r²SCAN+rVV10 gives Cs3Sm3PuS8 (R-3m) an in-plane (ab) hole effective mass of 1.3 m_0 and a hole effective mass along [001] of 10 m_0. r²SCAN+rVV10 gives trigonal Cl6InSrTl (P-31c, No. 163) an in-plane (ab) hole effective mass of 1.6 m_0 and a hole effective mass along [001] of 0.95 m_0.